Calculations on the reaction O-H* + Hf(NMe2)4 → O-Hf(NMe2)3* + HNMe2 (Hf(NMe2)4 = tetrakis(dimethylamido)hafnium) at a full inhibitor layer of bis(dimethylamino)dimethylsilane (bound by SiMe2(NMe2)2 + H* → SiC4H12N* + C2H7N; 0.7 per nm²) on methylated amorphous SiO2 with 2.8 Si-CH3/nm² and 1.4 OH/nm² (model of SiOCH) (1.45 nm² cell, gas at 10 Pa) with transition-state theory on r²SCAN+rVV10 (remark: not checked against measurements; from a constrained structure, not a true saddle; one patch of a glass that a learned potential made; the slab may have a lower form; the top may be a constrained point on the way into the layer; with estimated vibrations) yield a log10 of the net rate per site in s⁻¹, ignoring competing reactions (150 °C) of -3.3, a log10 of the net rate per site in s⁻¹, ignoring competing reactions (250 °C) of -3.7 and a log10 of the net rate per site in s⁻¹, ignoring competing reactions (350 °C) of -3.9.